Ag4Al5 (P-1) / PBEsol / density of states within about 0.2 eV of the Fermi level 0.296 states/eV per atom
tetragonal SrScPd2Al (I-4m2, no. 119) / r²SCAN / density of states within about 0.2 eV of the Fermi level 0.641 states/eV per atom
Mg4Pt2GaGe, (11-20) slab, ~11 Å thick, indexed on the ordered crystal's axes, outermost Mg replaced by Ag / PBEsol (remark: doubtful) / density of states within about 0.2 eV of the Fermi level 0.475 states/eV per atom
SrAuP, (100) slab, ~8 Å thick, indexed on the ordered crystal's axes, outermost Au replaced by Cu / PBEsol / density of states within about 0.2 eV of the Fermi level 0.292 states/eV per atom